Computed values

Q: What does r²SCAN+rVV10 give for the etch reaction SrF2(s) + CH3COOH(g) → SrF(CH3COO)(g) + HF(g) of SrF₂ bulk [Fm-3m]?
A: The overall reaction energy per atom removed is 4.25 eV.

Q: What does RPBE//r²SCAN+rVV10 give for the etch reaction PdCl2(s) + THF(g) → PdCl2(THF)(g) of bulk PdCl2 [Pnnm] (remark: only r2SCAN+rVV10 has a lab check's verdict)?
A: The overall reaction energy per atom removed is 0.75 eV.

Task: estimate the r²SCAN+rVV10 result for the reaction Zr* + 4 F* + 2 H2(g) → Zr vacancy + ZrH2F2(g) + 2 HF(g) at a top Zr atom (originally bonded to 6 F) on amorphous ZrF4 (1.39 nm² cell) (remark: this method missed its lab check on which materials etch; one site of one small amorphous model).
Answer: overall reaction energy per atom removed 7.60 eV

Task: estimate the ωB97M-V//r²SCAN+rVV10 result for the reaction Zn* + 2 F* + Si(CH3)3(OCH3)(g) → ZnF(OCH3)(g) + SiF(CH3)3(g) at the added Zn atom (originally bonded to 5 F) on ZnF2(110) with one added ZnF2 unit (1.65 nm² cell) (remark: r2SCAN+rVV10 missed its lab check on which materials etch).
Answer: overall reaction energy per atom removed 2.28 eV

Task: estimate the HSE06-D3(BJ)//r²SCAN+rVV10 result for the reaction Hf* + 4 F* + 2 H2(g) → HfH2F2(g) + 2 HF(g) at the added Hf atom (originally bonded to 6 F) on HfF₄(100) plus one HfF₄ unit (lateral cell area of 1.52 nm²) (remark: r2SCAN+rVV10 missed its lab check on which materials etch).
Answer: overall reaction energy per atom removed 5.79 eV

Q: What does HSE06-D3(BJ)//r²SCAN+rVV10 give for the reaction Al* + 3 F* + 3 CF3COOH(g) → Al vacancy + Al(CF3COO)3(g) + 3 HF(g) at a top Al atom (originally bonded to 6 F) on sixfold-coordinated site on the α-AlF₃ (011̄2) surface (lateral cell area of 1.92 nm²) (remark: r2SCAN+rVV10 missed its lab check on which materials etch)?
A: The overall reaction energy per atom removed is 5.26 eV.

Q: What does rev-vdW-DF2//r²SCAN+rVV10 give for the reaction Sc* + 3 F* + Htfac(g) → Sc vacancy + ScF2(tfac)(g) + HF(g) (tfac = trifluoroacetylacetonate) at a top Sc atom (originally bonded to 5 F) on ScF3(100) at its fivefold site (1.62 nm² cell) (remark: r2SCAN+rVV10 missed its lab check on which materials etch; includes a rearrangement of the surface; the vacancy's form may be peculiar to r2SCAN+rVV10)?
A: The overall reaction energy per atom removed is 4.32 eV.

Task: estimate the rev-vdW-DF2//r²SCAN+rVV10 result for the reaction Al* + 3 F* + 3 CF3COOH(g) → Al vacancy + Al(CF3COO)3(g) + 3 HF(g) at a top Al atom (originally bonded to 3 F and 3 O) on fluorinated α-Al2O3(0001), with 10.2 F per nm² (in a rebuilt form of the surface, 1.37 nm² cell) (remark: r2SCAN+rVV10 missed its lab check on which materials etch; the surface has many rebuilt forms, and lower ones may exist).
Answer: overall reaction energy per atom removed 4.20 eV

Q: What does HSE06-D3(BJ)//r²SCAN+rVV10 give for the reaction Zr* + 4 F* + 2 HI(g) → Zr vacancy + ZrF2I2(g) + 2 HF(g) at a top Zr atom (originally bonded to 6 F; already out on the surface, 6.4 Å from its lattice site) on F-terminated m-ZrO₂(1̄11) (18.0 F nm⁻²) (1.33 nm² cell of a rebuilt version of the surface) (remark: r2SCAN+rVV10 missed its lab check on which materials etch; the surface has many rebuilt forms, and lower ones may exist; the surface is metastable, as it has a lower form)?
A: The overall reaction energy per atom removed is 2.90 eV.

Task: estimate the r²SCAN+rVV10 result for the reaction Sn* + 4 F* + 2 SiBr4(g) → Sn vacancy + SnF2Br2(g) + 2 SiFBr3(g) at a top Sn atom (originally bonded to 5 O and 1 F) on fluorine-terminated rutile SnO₂(110) at 9.3 F nm⁻² (lateral cell area of 1.29 nm²) (remark: this method missed its lab check on which materials etch; sensitive to the slab's thickness).
Answer: overall reaction energy per atom removed 3.69 eV

Task: estimate the RPBE//r²SCAN+rVV10 result for the reaction Li* + F* + 2 N2H4(g) → Li vacancy + LiF(N2H4)2(g) at a top Li atom (originally bonded to 5 F) on (100) surface of LiF (lateral cell area of 1.18 nm²) (remark: not checked against measurements).
Answer: overall reaction energy per atom removed 1.73 eV

Q: What does ωB97M-V//r²SCAN+rVV10 give for the reaction Mg* + 2 F* + 2 THF(g) → Mg vacancy + MgF2(THF)2(g) at a top Mg atom (originally bonded to 5 F) on (110) surface of MgF₂ (lateral cell area of 1.58 nm²) (remark: not checked against measurements)?
A: The overall reaction energy per atom removed is 3.58 eV.

Task: estimate the RPBE//r²SCAN+rVV10 result for the reaction Fe* + 2 Cl* + 2 CH4(g) → Fe vacancy + Fe(CH3)2(g) + 2 HCl(g) at a top Fe atom (originally bonded to 5 Cl) on (101̄4) surface of FeCl₂ (lateral cell area of 1.50 nm²) (remark: r2SCAN+rVV10 missed its lab check on which materials etch; includes a rearrangement of the surface; its electronic state is in doubt; the vacancy's form may be peculiar to r2SCAN+rVV10).
Answer: overall reaction energy per atom removed 4.26 eV

Task: estimate the ωB97M-V//r²SCAN+rVV10 result for the reaction Ga* + 3 F* + 3 Zn(C2H5)2(g) → Ga vacancy + Ga(C2H5)3(g) + 3 ZnF(C2H5)(g) at a top Ga atom (originally bonded to 5 F) on amorphous GaF₃ (lateral cell area of 1.39 nm²) (remark: r2SCAN+rVV10 missed its lab check on which materials etch; one site of one small amorphous model).
Answer: overall reaction energy per atom removed 2.20 eV

Q: What does RPBE//r²SCAN+rVV10 give for the reaction Sn* + 4 F* + 4 CH3COOH(g) → Sn vacancy + Sn(CH3COO)4(g) + 4 HF(g) at a top Sn atom (originally bonded to 6 F) on (001) surface of SnF₄ (lateral cell area of 1.65 nm²) (remark: r2SCAN+rVV10 missed its lab check on which materials etch)?
A: The overall reaction energy per atom removed is 1.76 eV.

Task: estimate the HSE06-D3(BJ)//r²SCAN+rVV10 result for the reaction La* + 3 Cl* + 2 N2H4(g) → La vacancy + LaCl3(N2H4)2(g) at a top La atom (originally bonded to 8 Cl) on (101̄0) surface of LaCl₃ (lateral cell area of 1.96 nm²) (remark: not checked against measurements).
Answer: overall reaction energy per atom removed 2.60 eV